LAK with a full core hole on r2SCAN geometries run on low-density non-crystalline InGaZnO₄ (mass density 5.24 g/cm³), O atom (neighbours Zn at 1.87 Å (which has 4 O), In at 2.00 Å (4 O), In at 2.16 Å (6 O)), defect-free, quenched sample 7, 1 eV broadening, energy scale calibrated to ZnO's measured peak (remark: such values missed their lab check; a learned potential made the glass) finished: onset of the O K-edge absorption (where the cross-section reaches 0.25 Mb) = 530.73 eV, centroid of the O K-edge absorption (over 528 to 548 eV) = 538.46 eV, peak energy of the O K-edge absorption (1st of 4 peaks) = 531.7 eV, peak energy of the O K-edge absorption (2nd of 4 peaks) = 534.8 eV, peak energy of the O K-edge absorption (3rd of 4 peaks) = 538.6 eV, peak energy of the O K-edge absorption (4th of 4 peaks) = 545.6 eV
r2SCAN with half a core hole run on amorphous In-Zn oxide (In:Zn = 5:1), O atom (neighbours In at 2.06 Å (which has 5 O), In at 2.10 Å (5 O), In at 2.18 Å (5 O)), defect-free, quenched sample 2, 1 eV broadening, energy scale calibrated to ZnO's measured peak (remark: such values missed their lab check; a learned potential made the glass) finished: onset of the O K-edge absorption (where the cross-section reaches 0.25 Mb) = 530.75 eV, centroid of the O K-edge absorption (over 528 to 548 eV) = 538.70 eV, peak energy of the O K-edge absorption (1st of 3 peaks) = 532.4 eV, peak energy of the O K-edge absorption (2nd of 3 peaks) = 538.7 eV, peak energy of the O K-edge absorption (3rd of 3 peaks) = 542.5 eV
r2SCAN with a full core hole run on amorphous multicomponent oxide with In, Ga and Zn cations in a mole ratio of 1:4:1, O atom (of a hydroxyl; neighbours Ga at 1.90 Å (which has 4 O), Ga at 2.05 Å (5 O); H at 0.984 Å; 0.98 Å from the defect) at interstitial H (charge +1; as a hydroxyl; nearest metals Ga at 2.4 Å, Ga at 2.4 Å, Ga at 2.8 Å, Zn at 3.0 Å and Ga at 3.1 Å), 1 eV broadening, energy scale calibrated to ZnO's measured peak (remark: such values missed their lab check; a learned potential made the glass) finished: onset of the O K-edge absorption (where the cross-section reaches 0.25 Mb) = 533.97 eV, centroid of the O K-edge absorption (over 528 to 548 eV) = 539.33 eV, peak energy of the O K-edge absorption (the only peak) = 536.8 eV
r2SCAN with half a core hole run on non-crystalline In-Ga oxide of metal composition In:Ga = 1:5, O atom (neighbours Ga at 1.83 Å (which has 5 O), Ga at 1.96 Å (5 O), In at 2.13 Å (6 O)), defect-free, quenched sample 7, 1 eV broadening, energy scale calibrated to ZnO's measured peak (remark: such values missed their lab check; a learned potential made the glass) finished: onset of the O K-edge absorption (where the cross-section reaches 0.25 Mb) = 532.56 eV, centroid of the O K-edge absorption (over 528 to 548 eV) = 539.11 eV, peak energy of the O K-edge absorption (1st of 3 peaks) = 535.3 eV, peak energy of the O K-edge absorption (2nd of 3 peaks) = 540.3 eV, peak energy of the O K-edge absorption (3rd of 3 peaks) = 545.1 eV
r2SCAN with a full core hole run on amorphous multicomponent oxide with In, Ga and Zn cations in a mole ratio of 2:1:3, O atom (neighbours Zn at 1.93 Å (which has 4 O), Zn at 2.01 Å (3 O), Ga at 2.02 Å (4 O), Zn at 2.02 Å (4 O); 2.64 Å from the defect) at an O vacancy (charge 0; the missing O was bonded to 2 In, 1 Ga and 1 Zn; nearest metals In at 1.7 Å, Zn at 1.9 Å, Ga at 2.1 Å, In at 2.7 Å and Zn at 3.7 Å), 1 eV broadening, energy scale calibrated to ZnO's measured peak (remark: such values missed their lab check; a learned potential made the glass) finished: onset of the O K-edge absorption (where the cross-section reaches 0.25 Mb) = 531.52 eV, centroid of the O K-edge absorption (over 528 to 548 eV) = 538.82 eV, peak energy of the O K-edge absorption (1st of 2 peaks) = 535.3 eV, peak energy of the O K-edge absorption (2nd of 2 peaks) = 540.8 eV